Calculated properties

Calculations on MgF₂(100) (P4₂/mnm)/Lu₂SiO₅(201̄) (C2/c), lattice match 2 with r2SCAN+rVV10 yield a work of separation of 1.11 J/m², a shortest distance across of 1.91 Å and an interface dipole of 0.722 eV.

With r2SCAN+rVV10, we obtain for Si₃Ge(112) (P4̄m2) [diamond structure (110)]/ZnSnF₆(011̄2) (R3̄) a work of separation of 0.842 J/m², a shortest distance across of 1.75 Å and an interface dipole of -1.39 eV.

Calculations on SnS₂(0001) (P3̄m1)/CrSBr(001) (Pmmn) with r2SCAN+rVV10 yield a work of separation of 0.186 J/m², a shortest distance across of 3.52 Å and an interface dipole of 0.0175 eV.

Calculations on the TaN-terminated Ta₂N(112̄1)–Pb(111) interface with r2SCAN+rVV10 yield a work of separation of 1.88 J/m², a work of adhesion (at most twice the metal's surface energy) of 0.931 J/m², a contact angle of 0 degrees and a spacing of 2.40 Å.

With r2SCAN+rVV10, we obtain for ZrN(100) (Fm3̄m)/NbC(100) (Fm3̄m) a work of separation of 3.62 J/m², a shortest distance across of 2.24 Å and a contact potential of -1.63 eV.

With r2SCAN+rVV10, we obtain for LaCu₂(101̄0) (P6/mmm)/ZnSb₂O₆(101) (P4₂/mnm) (remark: this method failed a lab check: work of separation) a work of separation of 3.69 J/m².

With r2SCAN+rVV10, we obtain for Na(110) (Im3̄m)/BaAg₂(011) (Imma) a work of separation of 0.617 J/m², a shortest distance across of 3.04 Å and a contact potential of 0.674 eV.

Calculations on SiO₂(001) (P4₁2₁2)/C(100) (Fd3̄m) with r2SCAN+rVV10 yield a work of separation of 3.28 J/m², a shortest distance across of 1.40 Å and an interface dipole of 1.15 eV.

Calculations on TbHg(100) (Pm3̄m)/MgO(100) (Fm3̄m) with r2SCAN+rVV10 (remark: this method failed a lab check: work of separation) yield a work of separation of 0.781 J/m².

With r2SCAN+rVV10, we obtain for Pt(110) (Fm3̄m)/Co₂FeAl(110) (Fm3̄m) a work of separation of 4.87 J/m², a shortest distance across of 2.46 Å and a contact potential of 0.566 eV.

Calculations on RbI(110) (Fm3̄m)/Sr₃BiN(110) (Pm3̄m), lattice match 2 with r2SCAN+rVV10 yield a work of separation of 0.553 J/m², a shortest distance across of 3.53 Å and an interface dipole of -0.459 eV.

Calculations on Ti₂AlN(101̄0) (P6₃/mmc)/ZnO(101̄0) (P6₃mc) with r2SCAN+rVV10 (remark: this method failed a lab check: work of separation) yield a work of separation of 1.51 J/m².